{"formula": "orthorhombic S2Te", "sg": "Fdd2", "xc": "DFT-r2SCAN", "static relative permittivity": 30.1}
{"formula": "Be4TeSe3", "sg": "Amm2", "xc": "r²SCAN+D3(BJ)", "static relative permittivity": 7.6}
{"formula": "monoclinic Cd4MgO6Zn", "sg": "Pm", "xc": "DFT-PBEsol", "remark": "doubtful", "static relative permittivity": 9.4}
{"formula": "BaSiP2O8", "sg": "C2/m", "case": "-2% uniaxial strain along [010]", "xc": "DFT-r2SCAN", "static relative permittivity": 7.7}